Computed values

Task: estimate the ωB97X-D3(BJ) result for gaseous VO(NH2)⁺ (doublet, cation of: amidooxovanadium).
Answer: Hirshfeld atomic charge of V 1.07 e, Hirshfeld atomic charge of O -0.19 e, Hirshfeld group charge q(NH2) of the amido ligand 0.12 e, Hirshfeld ρs(V) 1.16, Hirshfeld ρs(O) -0.08 and sum of Hirshfeld atomic spin populations over the amido ligand -0.08